Calculated properties

Q: What does r2SCAN meta-GGA give for hexagonal BeO (#186) (wurtzite, uniaxial tension along [2-1-10], all other stress components relaxed)?
A: The min. phonon freq. (15% tensile strain, small-supercell q-points, excl. Γ acoustic modes, imaginary if < 0) is 7.03 THz and the min. phonon freq. (20% tensile strain, small-supercell q-points, excl. Γ acoustic modes, imaginary if < 0) is 5.27 THz.

Q: What does HSE06-D3(BJ)//r2SCAN+rVV10 with a CCSD(T) cluster correction give for the reaction O-H* + SiMe4 → O-SiMe3* + CH4 (first ligand exchange) on α-cristobalite SiO2(101) with 4.9 single silanols per nm² (1.63 nm² cell) (remark: r2SCAN+rVV10 missed its lab check on barriers)?
A: The E<sub>a</sub> (from the adsorbed state) is 2.01 eV, the saddle-point energy relative to the reactant asymptote is 1.55 eV, the reverse barrier height measured from the adsorbed product state is 3.43 eV and the overall barrier height including desorption, max(E<sub>j</sub> − E<sub>i</sub>) over all states i and later states j is 2.01 eV.

Q: What does r2SCAN meta-GGA give for the Mo-O pair (Mo on Ru's site and interstitial O) in Ru (P63/mmc) (96-site supercell, 1.92 Å apart, sharing no host neighbours, O beside 3 Ru) (remark: not checked against measurements)?
A: The binding energy (positive for attraction) is 0.496 eV.

Task: estimate the RPBE ΔSCF on r2SCAN+rVV10 geometries result for a surface Ti atom (bonded to 5 N, and to S of the adsorbate; level with the adsorbate-free surface's top heavy atom) beside reacted SOCl2 (split into OS (on Ti) and 2 × Cl (on Ti)) on clean TiN(100) surface (at a coverage of 0.86/nm²) (remark: its lab check passed, but had no case like this; its calibration, in a metal, may not carry over; other products may be lower).
Answer: binding energy of the Ti 2p3/2 photoemission line (zero at the Fermi level, calibrated using one measured line) 454.97 eV